DFT (r2SCAN) gives Zr3TiRh2 (P4/mmm, #123) a dNN(Zr–Rh) of 2.82 Å and a dNN(Zr–Ti) of 2.96 Å.
DFT (r2SCAN) predicts that CaLaCu4Si2 (P-6m2, #187) has a dNN(Cu–Si) of 2.37 Å, a dNN(Ca–Cu) of 2.88 Å and a dNN(La–Cu) of 3.07 Å.
DFT (r2SCAN) predicts that NaBeVS3 (Cmcm, #63) has a dNN(Be–S) of 2.09 Å, a dNN(V–S) of 2.43 Å and a dNN(Na–S) of 2.88 Å.
DFT (r2SCAN) gives Ba4Sr2Au (C2/m, #12) a dNN(Sr–Au) of 3.16 Å, a dNN(Ba–Au) of 3.22 Å and a nearest-neighbour spacing d(Ba–Ba) of 4.42 Å.
DFT (r2SCAN) gives SrLa2Ni2 (P4/mbm, #127) a nearest-neighbour spacing d(Ni–Ni) of 2.53 Å, a dNN(La–Ni) of 2.96 Å and a dNN(Sr–Ni) of 3.27 Å.
DFT (r2SCAN) predicts that Rb3Sr2RuO6 (C2/m, #12) has a dNN(Ru–O) of 2.01 Å, a dNN(Sr–O) of 2.51 Å and a dNN(Rb–O) of 2.77 Å.
DFT (r2SCAN) gives Mg2AgAl3 (R-3m, #166) a dNN(Ag–Al) of 2.66 Å and a dNN(Mg–Al) of 3.12 Å.
DFT (r2SCAN) predicts that Nb3Co8Al (P3m1, #156) has a nearest-neighbour spacing d(Co–Co) of 2.33 Å, a dNN(Co–Al) of 2.74 Å and a dNN(Nb–Co) of 2.78 Å.
r2SCAN+rVV10 gives C15H12F2N4O (P-1) a dNN(H–N) of 1.02 Å, a dNN(C–H) of 1.08 Å, a dNN(C–O) of 1.24 Å, a dNN(C–N) of 1.28 Å, a dNN(C–F) of 1.35 Å and a nearest-neighbour spacing d(C–C) of 1.38 Å.
DFT (r2SCAN) predicts that HPTeO5 (P-1) has a dNN(H–O) of 0.99 Å, a dNN(P–O) of 1.53 Å and a dNN(Te–O) of 2.14 Å.
DFT (r2SCAN) predicts that Ba3PtO6 (C2/m, #12) has a dNN(Pt–O) of 1.94 Å and a dNN(Ba–O) of 2.54 Å.
DFT (r2SCAN) predicts that TmNi4In (F-43m, #216) has a nearest-neighbour spacing d(Ni–Ni) of 2.43 Å, a dNN(Ni–In) of 2.87 Å and a dNN(Tm–Ni) of 2.88 Å.